DFT results

DFT-HSE06 predicts that Ca on Zr's site next to Cl on O's site in monoclinic ZrO2 (space group P21/c) (charge -2, spin 1/2, on the O site with 3 Zr at a mean 2.09 Å, about C1 symmetry, nucleus: Zr with 7 O at 2.06 to 2.29 Å, 5.56 Å from the atom with the most spin) (remark: not checked against measurements) has a CQ(⁹¹Zr) of -25.7 MHz and an electric field gradient asymmetry parameter of 0.44.